According to rVV10, SnBr2 (C2/m) (+0.75% uniaxial strain along [100]) (remark: without LO-TO splitting) has a highest phonon wavenumber at q = 0 (without LO–TO splitting) of 152 cm⁻¹. According to r²SCAN, monoclinic PbSnSi₂CGe₃ (Cm, No. 8) has an average Sn nearest-neighbor distance of 2.329 Å and an average Pb nearest-neighbor distance of 2.337 Å. At the HSE06 level, SrSnV2O8 (P-3m1) (-3% biaxial strain in the (11-20) plane) shows a calculated electronic band gap of 4.85 eV. At the r²SCAN level, bromellite (BeO) (+2.25% shear strain between [1-100] and [11-20]) shows an energy relative to the unstrained structure of 1.820 meV atom⁻¹ and a σ_shear of 3.785 GPa. At the r²SCAN level, trigonal AuPd (P3̄m1, No. 164) shows a basal-plane ρλ of 7.735 10⁻¹⁶ Ω m² and a bulk resistivity × MFP, c direction of 14.86 10⁻¹⁶ Ω m². According to optB86b-vdW, cubic Ni₈N (Fm3̄m, No. 225) has a net magnetization of 0.25 Bohr magnetons per atom. At the HSE06 level, monoclinic Fe₂InCu₃S₆ (C2, No. 5) (remark: not the ground state; doubtful) shows a calculated electronic band gap of 0.39 eV. According to PET-OMat-S (machine-learned potential), orthorhombic NiCoB₂ (Pmn2₁, No. 31) has a bulk modulus K of 276 GPa. At the GGA-PBEsol level, orthorhombic CdSr₂Sb₂ (Cmc2₁, No. 36) (on the lattice of Sr2MgSb2) shows a calculated electronic band gap of 0.62 eV. At the GW (G₀W₀@r2SCAN) level, PdP2 (C2/c) (-1.6% uniaxial strain along [001]) shows a calculated direct band gap of 1.023 eV. According to GGA-PBEsol, tetragonal SnInCu (P4/nmm, No. 129) has a calculated electronic band gap of 0.00 eV. According to vdW-DF-cx, Mg2Cd5Te7 (R3m) has a CBM effective mass of 0.09 m_e. At the HISS level, monoclinic Pd₂NiNa₂ (C2/m, No. 12) (remark: doubtful) shows a mean atomic volume of 20.3 Å3/atom. According to GGA-PBEsol, rhombohedral Ti₂CO (R3m, No. 160) (remark: without LO-TO splitting) has a highest phonon wavenumber at q = 0 (without LO–TO splitting) of 714 cm⁻¹. According to HSE06, rhombohedral ordered Zn₀.₅Mg₀.₅Se₀.₂₅Te₀.₇₅ (R3m, No. 160) (+2% uniaxial strain along [11-20], other dimensions held) has a calculated electronic band gap of 2.29 eV. According to N12, trigonal CdZn₂S₂Se (P3m1, No. 156) has a ΔH_f of -0.37 eV per atom.